Q: What does MACE-MPA-0 (machine-learned potential) give for SrLi2PtPb (space group I4mm)?
A: The G_Hill is 16.90 GPa, the Young's modulus (Voigt–Reuss–Hill average) is 43.48 GPa, the elastic stiffness constant C11 is 45.72 GPa, the elastic stiffness constant C12 is 31.10 GPa, the elastic stiffness constant C13 is 25.38 GPa and the elastic stiffness constant C33 is 50.30 GPa.

Task: estimate the PET-OMat-S (machine-learned potential) result for ScRhNiCd (space group F-43m).
Answer: G_Hill 38.21 GPa, Young's modulus (Voigt–Reuss–Hill average) 104.0 GPa, elastic stiffness constant C11 147.8 GPa, elastic stiffness constant C12 113.3 GPa, elastic stiffness constant C44 64.58 GPa and polycrystalline Poisson's ratio ν (Hill average) 0.361

Task: estimate the SevenNet-0+D3(BJ) (machine-learned potential) result for Al7GaC2O8 (space group Cm).
Answer: G_Hill 50.17 GPa, Young's modulus (Voigt–Reuss–Hill average) 133.4 GPa, highest Γ-point phonon frequency of the simulation cell 867.0 cm⁻¹, Al4CO4–Ga4CO4 mixing energy (Cmc21 endmembers as reference) -1.510 meV/atom, polycrystalline Poisson's ratio ν (Hill average) 0.329 and polycrystalline longitudinal elastic wave velocity vl 8.097 km s⁻¹

Task: estimate the DFT (PBEsol) result for Na2ScInI4Br2 (space group P-1).
Answer: G_Hill 6.14 GPa, Young's modulus (Voigt–Reuss–Hill average) 16.26 GPa, polycrystalline Poisson's ratio ν (Hill average) 0.325, polycrystalline longitudinal elastic wave velocity vl 2.421 km s⁻¹ and shear sound speed (polycrystalline) 1.234 km s⁻¹

Q: What does PET-OMAD-S (machine-learned potential) give for Ag2CuPS4 (space group I-4)?
A: The G_Hill is 18.71 GPa, the Young's modulus (Voigt–Reuss–Hill average) is 51.72 GPa, the elastic stiffness constant C11 is 95.12 GPa, the elastic stiffness constant C12 is 69.22 GPa, the elastic stiffness constant C13 is 63.23 GPa and the elastic stiffness constant C33 is 80.99 GPa.

Task: estimate the DFT (PBEsol) result for Mg6In2C (space group P4/mmm).
Answer: G_Hill 37.57 GPa, Young's modulus (Voigt–Reuss–Hill average) 90.76 GPa, elastic stiffness constant C11 96.04 GPa, elastic stiffness constant C12 37.08 GPa, elastic stiffness constant C13 29.87 GPa and elastic stiffness constant C33 82.57 GPa

Q: What does PET-MAD-S 1.6 (machine-learned potential) give for Zn3SeTe2 (space group Pmm2)?
A: The G_Hill is 25.77 GPa, the Young's modulus (Voigt–Reuss–Hill average) is 66.02 GPa, the polycrystalline Poisson's ratio ν (Hill average) is 0.281, the polycrystalline longitudinal elastic wave velocity vl is 3.910 km s⁻¹, the shear sound speed (polycrystalline) is 2.157 km s⁻¹ and the elastic-constant Debye temperature TD is 240.0 K.

Q: What does PET-OMat-S (machine-learned potential) give for Co5Li (space group P4/mmm)?
A: The G_Hill is 59.15 GPa, the Young's modulus (Voigt–Reuss–Hill average) is 149.7 GPa, the elastic stiffness constant C11 is 252.9 GPa, the elastic stiffness constant C12 is 24.99 GPa, the elastic stiffness constant C13 is 77.08 GPa and the elastic stiffness constant C33 is 121.7 GPa.

Q: What does PET-OMat-S (machine-learned potential) give for Ag2ZnGeTe4 (space group I-4)?
A: The G_Hill is 15.24 GPa, the Young's modulus (Voigt–Reuss–Hill average) is 40.55 GPa, the elastic stiffness constant C11 is 54.16 GPa, the elastic stiffness constant C12 is 34.80 GPa, the elastic stiffness constant C13 is 33.31 GPa and the elastic stiffness constant C33 is 49.17 GPa.

Task: estimate the MACE-MPA-0 (machine-learned potential) result for Ta6WPt (space group I4/mmm).
Answer: G_Hill 70.98 GPa, Young's modulus (Voigt–Reuss–Hill average) 194.8 GPa, elastic stiffness constant C11 360.8 GPa, elastic stiffness constant C12 188.6 GPa, elastic stiffness constant C13 214.1 GPa and elastic stiffness constant C33 327.6 GPa

Q: What does DFT (PBEsol) give for Si2S3O (space group C2)?
A: The G_Hill is 23.74 GPa, the Young's modulus (Voigt–Reuss–Hill average) is 56.00 GPa, the highest Γ-point phonon frequency of the simulation cell is 936.5 cm⁻¹, the SiS2–SiO2 mixing energy (I-42d endmembers as reference) is 66.46 meV/atom, the polycrystalline Poisson's ratio ν (Hill average) is 0.180 and the polycrystalline longitudinal elastic wave velocity vl is 5.126 km s⁻¹.

Task: estimate the PET-OMat-S (machine-learned potential) result for Ba4Sr2Te3S3 (space group Cm).
Answer: G_Hill 20.06 GPa, Young's modulus (Voigt–Reuss–Hill average) 50.19 GPa, highest Γ-point phonon frequency of the simulation cell 189.8 cm⁻¹, Ba2SrS3–Ba2SrTe3 mixing energy (P-3m1 endmembers as reference) 57.06 meV/atom, polycrystalline Poisson's ratio ν (Hill average) 0.251 and polycrystalline longitudinal elastic wave velocity vl 3.656 km s⁻¹

Q: What does SevenNet-0 (machine-learned potential) give for LiSrCuF6 (space group P312)?
A: The G_Hill is 20.14 GPa, the Young's modulus (Voigt–Reuss–Hill average) is 53.73 GPa, the elastic stiffness constant C11 is 74.85 GPa, the elastic stiffness constant C12 is 38.86 GPa, the elastic stiffness constant C13 is 43.49 GPa and the elastic stiffness constant C33 is 86.52 GPa.

Q: What does PET-OMAD-S+D3(BJ) (machine-learned potential) give for NaCa2BiO (space group P4/mmm)?
A: The G_Hill is 46.52 GPa, the Young's modulus (Voigt–Reuss–Hill average) is 110.1 GPa, the elastic stiffness constant C11 is 118.5 GPa, the elastic stiffness constant C12 is 37.08 GPa, the elastic stiffness constant C13 is 26.40 GPa and the elastic stiffness constant C33 is 106.0 GPa.

Q: What does PET-OMAD-S (machine-learned potential) give for ScInN2 (space group P-3m1)?
A: The G_Hill is 117.7 GPa, the Young's modulus (Voigt–Reuss–Hill average) is 291.8 GPa, the elastic stiffness constant C11 is 364.0 GPa, the elastic stiffness constant C12 is 105.8 GPa, the elastic stiffness constant C13 is 96.51 GPa and the elastic stiffness constant C33 is 356.7 GPa.

Q: What does DFT (PBEsol) give for In4Ga3AlAs8 (space group P-4m2)?
A: The G_Hill is 31.94 GPa, the Young's modulus (Voigt–Reuss–Hill average) is 81.57 GPa, the elastic stiffness constant C11 is 108.8 GPa, the elastic stiffness constant C12 is 28.02 GPa, the elastic stiffness constant C13 is 46.34 GPa and the elastic stiffness constant C33 is 89.58 GPa.